First-principles data

Formula  Space group  Theory  Phonon-limited TCR at 300 K [% per K]
SrGaN  P4/nmm  PBEsol  0.37
ThPt2  I4/mmm  PBEsol  0.35
CaAu4Zn2  I4/mmm  PBEsol  0.34
Hf3N  R-3c  PBEsol  0.38
Ti2ZnN MAX phase  -  PBEsol  0.39
titanium monoboride  Pnma  PBEsol  0.47
ScPt5Al2  I4/mmm  PBEsol  0.35
YSn2  Cmcm  PBEsol  0.35